Computed values

## Sr2Pt3AuGa4 (space group C222, #21), aluminum at the gallium position (Al_Ga) (site 1 of 3), 1-in-12 replacement
HSE06 results
density of states N(E) averaged over approximately EF ± 0.4 eV: 0.384 states/eV per atom

## Ti2Mo2CN3 (space group P3m1, #156)
LDA results
density of states N(E) averaged over approximately EF ± 0.4 eV: 0.447 states/eV per atom
largest single-site spin moment (m_max): 0.000 Bohr magnetons

## NiV2Se6 (space group C2/m, #12), sulfur at the selenium position (S_Se) (site 2 of 3), 1-in-18 replacement
HSE12s results
density of states N(E) averaged over approximately EF ± 0.4 eV: 0.152 states/eV per atom

## Y2Co2Zn (space group P4/mbm, #127), cadmium at the zinc position (Cd_Zn), 1-in-6 replacement
PBEsol results
density of states N(E) averaged over approximately EF ± 0.4 eV: 0.942 states/eV per atom
degree of spin polarisation around EF: -2.51 %

## Magnéli phase Ti5O9
HSE06 results
remark: doubtful: the cell isn't fully relaxed
density of states N(E) averaged over approximately EF ± 0.4 eV: 0.004 states/eV per atom
largest single-site spin moment (m_max): 0.710 Bohr magnetons

## K2PdNiH6 (space group P-3m1), neutral K interstitial, 30-atom cell
SG4 results
density of states N(E) averaged over approximately EF ± 0.4 eV: 0.122 states/eV per atom

## SrCaHfBiO6 (space group Cm)
r2SCAN results
remark: doubtful: the average over energy may be far from the value at the Fermi level itself, and can even change the other way
density of states N(E) averaged over approximately EF ± 0.4 eV: 0.213 states/eV per atom

## rock salt InP (space group Fm-3m, #225), iridium at the indium position (Ir_In), 25% Ir substitution
PBEsol results
density of states N(E) averaged over approximately EF ± 0.4 eV: 0.436 states/eV per atom

## YFe4Ni8 (space group C2/m, #12), neutral interstitial oxygen atom (O_i), 26-atom supercell
N12 results
density of states N(E) averaged over approximately EF ± 0.4 eV: 1.082 states/eV per atom
degree of spin polarisation around EF: -47.62 %
net magnetic moment of the simulation cell (spin only): 26.93 Bohr magnetons
largest single-site spin moment (m_max): 2.470 Bohr magnetons

## Ta2VW3 (space group P4/mmm, #123), neutral interstitial oxygen atom (O_i), 24-atom supercell
MS-B86bl results
density of states N(E) averaged over approximately EF ± 0.4 eV: 0.590 states/eV per atom

## Nb2GaC (space group R-3m, #166)
r2SCAN results
density of states N(E) averaged over approximately EF ± 0.4 eV: 0.456 states/eV per atom

## Ta6Zn7 (space group R-3m)
PBEsol results
density of states N(E) averaged over approximately EF ± 0.4 eV: 0.568 states/eV per atom